At the r2SCAN level, Pu₃Pd₄ in R3̄ shows an interband part of Im ε(ω) at a photon energy of 0.5 eV of 56, an interband part of Im ε(ω) at a photon energy of 0.75 eV of 48, an interband part of Im ε(ω) at a photon energy of 1 eV of 40, an interband part of Im ε(ω) at a photon energy of 1.25 eV of 33, an interband part of Im ε(ω) at a photon energy of 1.5 eV of 28 and an interband part of Im ε(ω) at a photon energy of 2 eV of 19.
According to r2SCAN, CoRuS₄ in P2₁/c has a Co 3d orbital occupancy per atom of 7.8, a centroid of the occupied Co 3d PDOS (E_F = 0) of -2.05 eV, a Ru 4d orbital occupancy per atom of 7.1, a centroid of the occupied Ru 4d PDOS (E_F = 0) of -2.88 eV, a S 3p orbital occupancy per atom of 4.2 and a centroid of the occupied S 3p PDOS (E_F = 0) of -5.37 eV.
According to r2SCAN, Mn2Co3Ge in P-3m1 has a Ge 4p orbital occupancy per atom of 3.3 and a centroid of the occupied Ge 4p PDOS (E_F = 0) of -4.52 eV.
At the r2SCAN level, Li₂Cr₂TiS₆ in C2/m shows a magnitude of the Cr quadrupole coupling constant of 3.98 MHz, a max. NQR freq. (Cr) of 2.09 MHz, a main component V_zz of the EFG tensor at Ti of -1.17 ×10²¹ V/m², a Ti-site field-gradient asymmetry parameter of 0.19, a magnitude of the Ti quadrupole coupling constant of 7.01 MHz and a max. NQR freq. (Ti) of 1.50 MHz.
At the r2SCAN level, MgPt₂In₂ in Pmmn shows a formation energy per atom of -0.68 eV/atom.
According to r2SCAN, VNiPt₄ in C2/m has a main component V_zz of the EFG tensor at V of 2.23 ×10²¹ V/m², a V-site field-gradient asymmetry parameter of 0.08, a magnitude of the V quadrupole coupling constant of 2.81 MHz, a max. NQR freq. (V) of 0.601 MHz, a main component V_zz of the EFG tensor at Ni of -1.57 ×10²¹ V/m² and a Ni-site field-gradient asymmetry parameter of 0.45.
At the r2SCAN+rVV10 level, CsAsSe₂ in Pbca shows an n-type DOS effective mass of 2.3 m_0, an effective density of states at the conduction band edge at 300 K of 9e+19 per cm³, a CB1–CB2 separation of 0.00 eV, an effective hole mass of 0.98 m_0, a valence band DOS mass of 0.99 m_0 and a valence band effective density of states N_v at 300 K of 2.5e+19 per cm³.
At the r2SCAN level, perovskite calcium hafnium sulfide shows a main component V_zz of the EFG tensor at Ca of -1.88 ×10²¹ V/m², a Ca-site field-gradient asymmetry parameter of 0.59, a magnitude of the Ca quadrupole coupling constant of 1.85 MHz, a max. NQR freq. (Ca) of 0.382 MHz, a main component V_zz of the EFG tensor at Hf of 4.32 ×10²¹ V/m² and a Hf-site field-gradient asymmetry parameter of 0.69.